DFT results

Task: estimate the LAK on r²SCAN geometries result for a Zn atom (neighbours O at 1.90, 2.02, 2.03, 2.15 and 2.35 Å; nearest metal Zn at 2.72 Å; 3.85 Å from the defect) at interstitial H (charge 0; as H on metal; nearest metals Zn at 1.7 Å, Ga at 2.2 Å, Zn at 2.8 Å, Ga at 2.8 Å and Ga at 3.0 Å) in InGaZnO<sub>4</sub> (amorphous) (remark: a learned potential made the glass; the isotropic part lacks core polarization; this form is never the stable one in HSE06).
Answer: ⁶⁷Zn isotropic hyperfine parameter A<sub>iso</sub> -6.9 MHz, ⁶⁷Zn hyperfine coupling A<sub>xx</sub> (smallest-magnitude principal value) -6.1 MHz, zinc-67 principal hyperfine parameter A of intermediate magnitude -6.7 MHz and principal ⁶⁷Zn HFCC (largest in magnitude) -8.0 MHz

Task: estimate the HISS result for an Al<sub>Si</sub> center in α-quartz SiO<sub>2</sub> (net magnetization 2 μB (q = +1), 1 μB (q = 0)) (remark: from an extrapolated curve; such barriers missed their lab check, and real ones can be far lower).
Answer: classical barrier for hole capture at charge state 0 (configuration-coordinate diagram) 0.08 eV and Marcus hole-capture barrier, q = 0 0.10 eV